Computed values

| formula | system | functional | remark | result |
|---|---|---|---|---|
| the reaction HI* → H* + I* on Ru(0001) | - | r²SCAN+rVV10//rev-vdW-DF2 | the same calculation in rev-vdW-DF2 missed its lab check; the path may rise further; only an estimate, as no saddle converged; the top lies below the separated reactants or products | activation barrier from the adsorbed reactant -0.01 eV; energy of the transition state relative to the gas-phase reactant -0.90 eV |
| decomposition of surface-bound SiF₂ to surface-bound SiF and F on Mo(110) with 10.7 coadsorbed O atoms per nm² | A = 1.12 nm² | rev-vdW-DF2 | this method missed its lab check on clean surfaces' barriers; the layer rearranges into a higher form than its reference, and a lower one may exist; the layer has a lower arrangement that the search missed | activation barrier from the adsorbed reactant 0.76 eV |